Simulation summary

Calculations on BaAg2SnTe2SSe in P1, triclinic with MACE-MPA-0 (machine-learned potential) (remark: doubtful: the cell and its end members may not have kept one structure) yield a mixing enthalpy with respect to P1 BaAg2SnS3Se and P1 BaAg2SnTe3Se of 10.83 meV/atom.